Calculated properties

compound  space group  case  method  remark  total magnetization of the cell [μB]  largest atomic spin magnetic moment [μB]
Zr2TiGeO8  I-4  Al dopant on a Ge site, substituted fraction x = 1/4  r2SCAN+rVV10  -  1  0.095
Li2BaNb2O7  I4/mmm  neutral Nb self-interstitial, cell size N_atoms = 24  DFT-r2SCAN  doubtful  0.248  0.126